First-principles data

According to r2SCAN, SrAu2Ga5 (Immm) has an energy of formation of -0.39 eV per atom.